DFT results

Formula & Space group & System & Theory & Distance between the film's outermost nuclei other than H [Å] & Shortest distance between two atoms other than H [Å] \\
\hline
SnSi$_2$Ge$_3$(010) & Imm2, orthorhombic & 6.1 Å film, hydrogen-capped & DFT (PBEsol) & 4.215 & 2.384 \\
SnSiGe$_2$(11$\bar{2}$0) & R3m, rhombohedral & 8.2 Å film, hydrogen-capped & DFT (PBEsol) & 6.412 & 2.397 \\